Formula & Space group & System & Method & Remark & Result \\
\hline
monoclinic Sc$_{5}$Ir$_{6}$Sn intermetallic & C2/m & - & DFT-HSE06 & - & density of states within about 0.4 eV of the Fermi level 0.220 states/eV per atom \\
orthorhombic palladium platinum germanide (Pd$_{2}$PtGe$_{2}$) & Cmc2$_{1}$ & (010) face, 13.6 Å film & DFT-r2SCAN & - & mean distance to the nearest neighbour 2.470 Å; distance between the film's outermost nuclei 12.80 Å; shortest distance between two atoms 2.408 Å \\
monoclinic calcium vanadium oxide (Ca$_{5}$VO$_{6}$) & C2/m & - & HISS & not the ground state & calculated widest gap near the Fermi level 3.794 eV; calculated gap between filled and empty levels 3.794 eV; largest spin moment on one atom 2.505 μB \\
YbNi2AsP & Fmm2 & - & DFT-PBEsol & doubtful: it relaxed to a cell whose proportions differ from the given one's by over 8% & transverse speed of sound in a polycrystal 2.664 km/s; elastic Debye temperature 363.1 K \\
monoclinic potassium silver indium chloride (KAgInCl$_{6}$) & C2 & (100) face, 13.8 Å film & r2SCAN+SOC & - & electron affinity 6.72 eV \\
Cd2GeSe4 & I-42m & (101) surface, 15.7 Å film & r2SCAN+rVV10 & - & electron affinity 4.29 eV \\
V4O2H7F & P1 & - & DFT-PBEsol & - & transverse speed of sound in a polycrystal 2.880 km/s; elastic Debye temperature 454.4 K \\
KMg3CdP3 & Pmm2 & - & DFT-HSE06 & - & calculated band gap 1.80 eV \\
tetragonal scandium ruthenium nickel silicide (ScRuNiSi$_{2}$) & I-4m2 & - & DFT-HSE06 & - & density of states within about 0.4 eV of the Fermi level 0.310 states/eV per atom \\
orthorhombic cobalt nickel silicide (CoNi$_{3}$Si$_{8}$) & Cmmm & neutral vacant Ni site (site 2 of 2), 24-atom cell & DFT-r2SCAN & - & mean outward shift of the defect site's first shell of neighbours -0.058 Å; largest shift of a host atom 0.192 Å \\
tetragonal Ti$_{3}$Nb$_{2}$ intermetallic & I4/mmm & (001) face, 21.8 Å film & PET-MAD-S 1.6 (machine-learned potential) & - & surface energy 1.78 J/m2 \\
tetragonal calcium scandium platinum phosphide (Ca$_{2}$ScPt$_{7}$P$_{3}$) & I-4m2 & neutral vacant Pt site (site 2 of 4), 26-atom cell & DFT-r2SCAN & - & density of states within about 0.4 eV of the Fermi level 0.330 states/eV per atom \\
Ti3In & Fm-3m & (110) surface, 6.9 Å film & v2-sregTM & doubtful: the cell's symmetry or starting geometry may have kept it from a lower structure & work function 4.39 eV \\
monoclinic bismuth rhodium bromide (BiRhBr$_{6}$) & C2 & - & r2SCAN+D3(BJ) & - & hole mass (harmonic mean over directions) 2.016 m_e \\
tetragonal Pd$_{5}$Au$_{2}$Cu intermetallic & I4/mmm & neutral vacant Cu site, 32-atom cell, from the pure elements & PET-OMAD-S (machine-learned potential) & - & defect formation energy 1.30 eV \\
tetragonal ruthenium palladium silicide (Ru$_{4}$PdSi$_{5}$) & P4/mmm & (110) face, 8.3 Å film & optB88-vdW & doubtful: it includes the strain energy of another functional's geometry & surface energy 1.34 J/m2 \\
FePd2Au & P4/mmm & (110) surface, 5.9 Å film & rMS-RPBEl & - & density of states within about 0.2 eV of the Fermi level 0.613 states/eV per atom; spin polarisation near the Fermi level -52.62 %; largest spin moment on one atom 3.363 μB \\
cubic sodium barium ruthenium oxide (NaBa$_{2}$RuO$_{6}$) & Fm-3m & (110) face, 11.6 Å film & DFT-PBEsol & - & density of states within about 0.2 eV of the Fermi level 0.528 states/eV per atom; spin polarisation near the Fermi level 56.98 %; largest spin moment on one atom 0.482 μB \\
Fe3Al4 & I4/mmm & Os substituting for Fe (9-fold site), 1 in 15 & MACE-MPA-0 (machine-learned potential) & - & substitution energy 0.04 eV \\
rhombohedral Ta$_{4}$Mo intermetallic & R-3m & (0001) face, 14.1 Å film & PBEsol+DMFT & - & largest lasting moment of a d shell in the paramagnet 0.068 μB; largest instantaneous moment of a d shell 1.759 μB; mass enhancement of the quasiparticles 1.013 \\
Mn3Sn & P63/mmc & (10-10) surface, 9.3 Å film & DFT-HSE06 & - & calculated band gap 0.00 eV \\
tetragonal Na$_{2}$CsSbSe$_{4}$ & I-42m & neutral vacant Cs site, 32-atom cell & DFT-HSE06 & - & calculated widest gap near the Fermi level 2.359 eV; calculated gap between filled and empty levels 0.000 eV; largest spin moment on one atom 0.118 μB \\
trigonal palladium sulfide (Pd$_{6}$S) & P-31c & Pd-site Ni, 1 in 36 & DFT-PBEsol & - & density of states within about 0.4 eV of the Fermi level 0.683 states/eV per atom \\
tetragonal Ru$_{4}$Al intermetallic & I4/m & - & DFT-HSE06 & - & calculated band gap 0.00 eV \\